Computed values

Formula; Symmetry; System; Theory; Remark; Result; expt.
L12 Pt3Sn; Pm-3m; Au substituting for Sn, 1 in 8; SevenNet-l3i5 (machine-learned potential); -; substitutional energy 1.61 eV; -
BaSrAg₆In; P3m1; -; PET-MAD-S 1.6 (machine-learned potential); -; bulk modulus B 50 GPa; -
(100)-oriented Fe₂TlSe₂ surface; I4/mmm; 3.6 Å thick layer; r2SCAN; -; surface formation energy 0.52 J/m2; -
AuGaTe2; Ibam; sheet, 1 layer; SCAN; -; directionally averaged hole effective mass (harmonic mean) 0.235 m0; -
YbAgBi; P6₃mc; As(Bi), substituted fraction x = 1/12; optB86b-vdW; doubtful: it includes the strain energy of another functional's geometry; substitutional energy -0.45 eV; -
La₂Ir₅B₄; Fmmm; V(Ir) (q = 0) (site 1 of 3), simulation box of 33 atoms; vdW-DF3-opt2; -; density of states N(E) averaged over approximately E_F ± 0.4 eV 0.278 states/eV per atom; -
ZrPd₁₂Bi₃; P4/mmm; V(Pd) (q = 0) (site 3 of 5), supercell size: 32 atoms, reference: pure elements; HSE06; doubtful: it includes the strain energy of another functional's geometry; defect formation energy 1.14 eV; -
CaZn2GaSi; I-4m2; Au substituting for Ga, 1 in 5; r²SCAN+SOC; doubtful: it includes the strain energy of another functional's geometry; substitutional energy -0.30 eV; -
CaIr₄Zn₈; I4/mmm; -; PBEsol; -; "C33 286.1 GPa; C44 70.64 GPa; VRH Poisson's ratio 0.300"; -
(110)-oriented BeO surface; F4̄3m; 10.8 Å thick layer; HSE06; -; EA 0.99 eV; BeO (P63mc): electron affinity = 1.5 eV
Gd₄RhIn; F4̄3m; -; PBEsol; -; "density of states N(E) averaged over approximately E_F ± 0.4 eV 1.574 states/eV per atom; spin polarization near the Fermi level -40.37 %; Hill shear modulus 27.66 GPa; Hill Young's modulus E_H 72.34 GPa; C11 102.2 GPa; C12 42.81 GPa"; -
TaS4; C2/c; Se substituting for S (site 4 of 4), 1 in 32; rVV10; doubtful: the cell isn't fully relaxed; substitutional energy 0.37 eV; -